DFT results

* TiBAsO6 (space group Fdd2): DFT-HSE06 volume per atom 14.8 Å3/atom
* copper beryllium iodide (Cu2BeI4) (space group I-4): HSE06+D3 calculated Eg (direct) 3.88 eV, mass density 5.58 g/cm^3, energy above the convex hull of competing phases -6 meV/atom
* manganese(II) fluoride (MnF2) (space group Fm-3m): DFT-r2SCAN mass density 4.49 g/cm^3, energy above the convex hull of competing phases 34 meV/atom, cohesive energy of the solid 4.52 eV/atom; vs expt.: MnF2 (P42/mnm): density 3.98 g/cm³ (given as specific gravity), cohesive energy 4.44 eV per atom (heats of formation)
* manganese arsenide (Mn3As2) (space group Pmc2_1): DFT-r2SCAN mass density 5.89 g/cm^3, energy above the convex hull of competing phases 29 meV/atom, cohesive energy of the solid 3.50 eV/atom, total density of states (TDOS) at EF 0.18 per eV per atom
* thallium iron oxide (Tl3Fe5O9) (space group P-1): DFT-r2SCAN volume per atom 14.2 Å3/atom
* Rb3PSe4 (space group I-43m): r2SCAN+rVV10 mass density 3.73 g/cm^3, energy above the convex hull of competing phases 54 meV/atom, cohesive energy of the solid 3.11 eV/atom
* CsNaPbTe2 (space group I-4m2): DFT-HSE06 calculated Eg (direct) 1.46 eV
* lithium silver fluoride (LiAgF4) (space group C2/m): DFT-r2SCAN mass density 4.32 g/cm^3, energy above the convex hull of competing phases 10 meV/atom, cohesive energy of the solid 3.21 eV/atom
* sodium manganese cobalt phosphide (Na3Mn2Co2P4) (space group I4mm): DFT-r2SCAN mass density 3.91 g/cm^3, energy above the convex hull of competing phases 61 meV/atom, cohesive energy of the solid 3.53 eV/atom, total density of states (TDOS) at EF 0.31 per eV per atom
* YCo4 intermetallic (space group I4/mmm): DFT-r2SCAN max. atomic moment 1.94 μB, net magnetization 1.04 T, absolute spin polarisation at the Fermi level 50 %, energy by which FM order is favored over the best competing order 71 meV per magnetic atom
* RbLu(O2)2 (space group I-42d): DFT-r2SCAN volume per atom 15.6 Å3/atom
* barium lanthanum nickel oxide (Ba5LaNi2O10) (space group Fmm2): r2SCAN+U mass density 6.17 g/cm^3, energy above the convex hull of competing phases 51 meV/atom, total density of states (TDOS) at EF 0.43 per eV per atom
* bismuth chromium oxide (Bi6Cr2O15) (space group Ccc2): r2SCAN+rVV10 modulus of rigidity (G) 19 GPa, elastic modulus 50 GPa
* K2Be5C3N8 (space group Pmm2), compare: mixture: LDA against the same mixture E(compound) − E(competing-phase mixture) in DFT-LDA 19 meV/atom
* BaMgPb intermetallic (space group P4/nmm): DFT-HSE06 calculated bandgap energy 0.00 eV
* strontium calcium copper phosphide (SrCaCu2P2) (space group Pnnm): DFT-HSE06 calculated bandgap energy 0.61 eV
* gadolinium scandium tantalum boride (GdScTa2B6) (space group Pmc2_1): DFT-r2SCAN B0 210 GPa
* magnesium chromium nitride (Mg3CrN4) (space group Pnma): DFT-HSE06 calculated bandgap energy 2.59 eV
* cesium bismuth antimonide (Cs7Bi5Sb6) (space group R-3m): r2SCAN+rVV10 calculated bandgap energy 0.00 eV
* strontium nickel copper silicide (SrNi3Cu2Si3) (space group Cmcm): DFT-r2SCAN formation energy -0.44 eV/atom
* scandium vanadium germanide (ScVGe) (space group I4/mmm): DFT-r2SCAN volume per atom 17.0 Å3/atom
* ErCrTeO6 (space group P-31c): r2SCAN+U mass density 6.78 g/cm^3, energy above the convex hull of competing phases -10 meV/atom
* beryllium rhodium nitride (Be3RhN3) (space group P6_3/mmc): DFT-HSE06 calculated Eg (direct) 2.68 eV
* GdZrNbB6 (space group P63/mmc): DFT-r2SCAN mass density 7.14 g/cm^3, cohesive energy of the solid 6.72 eV/atom, total density of states (TDOS) at EF 0.10 per eV per atom